First-principles data

A Ga atom (bonded to 4 O at 1.80 to 1.90 Å) in amorphous Ga-Zn oxide (Ga:Zn = 1:1) (defect-free, quenched sample 2) was studied in r²SCAN with semicore states (remark: such values missed their lab check; a learned potential made the glass), where its ⁷¹Ga quadrupolar coupling constant C_Q equals 15.5 MHz. Within rev-vdW-DF2, CH3N(C)CHC on the (111) surface of nickel (remark: this method missed its lab check) is found to have a formation energy E_f with respect to gaseous CH4, NH3 and H2 of 4.72 eV. Within a collision-limit estimate on CCSD(T)//PBE0-D3(BJ), the gas-phase reaction CrO2(NEtMe)2 → CrO2(NEtMe) + NEtMe (remark: not checked against measurements) is found to have a log10 of the upper limit to the high-pressure-limit rate constant (s⁻¹) at 200 °C of -7.2, a log10 of the upper limit to the high-pressure-limit rate constant (s⁻¹) at 300 °C of -2.4 and a log10 of the upper limit to the high-pressure-limit rate constant (s⁻¹) at 400 °C of 1.0. An In atom (bonded to 6 O at 2.11 to 2.26 Å; 2.5 Å from the defect's centre; 6.5 Å into the amorphous InGaZnO4 from the interface) at an O vacancy with added H (charge +3; 6.3 Å into the amorphous InGaZnO4 from the interface) in a stack of non-crystalline SiO2 layer over a non-crystalline InGaZnO4 underlayer was studied in hybrid DFT (HSE06) (remark: one small model of the interface; includes a wider rearrangement of the stack; atoms move off their sites; the passivant doesn't stay bonded at the defect), where its ground-state In partial charge from intrinsic atomic orbitals equals 1.20 e. the reaction Rh(acac)* → Rh* + acac* on Rh(211) (acac: acetylacetonate) was studied in optB88-vdW//rev-vdW-DF2 (remark: the same calculation in rev-vdW-DF2 missed its lab check), where its intrinsic activation energy of the surface step, from the adsorbed reactant equals 0.52 eV. the gas-phase dissociation Ge(NMe2)3⁻ → Ge(NMe2)2 + NMe2⁻ was studied in ωB97M-V//ωB97X-D3(BJ) (remark: not checked against measurements), where its fragmentation energy at 0 K equals 2.40 eV. gaseous ZnEt2(NMe3) (name: diethyl(trimethylamine)zinc) was studied in binary-encounter-Bethe (BEB) theory on Hartree-Fock orbitals with an ωB97M-V threshold (remark: not checked against measurements), where its total ionization cross section at an incident electron energy of 8 eV equals 0.0246 Å², its total ionization cross section at an incident electron energy of 10 eV equals 0.537 Å², its total ionization cross section at an incident electron energy of 12 eV equals 1.24 Å², its total ionization cross section at an incident electron energy of 15 eV equals 3.26 Å², its total ionization cross section at an incident electron energy of 20 eV equals 8.46 Å² and its total ionization cross section at an incident electron energy of 30 eV equals 16.4 Å². Within DFT (r2SCAN), an O atom (bonded to 2 In and 1 Zn at 1.91 to 2.13 Å) in amorphous In-Ga-Zn-O (In:Ga:Zn = 5:1:3) (melt-quench model no. 3, without defects) (remark: such values missed their lab check; a learned potential made the glass) is found to have a ¹⁷O quadrupolar coupling constant C_Q of 3.32 MHz and an EFG asymmetry parameter η of 0.83.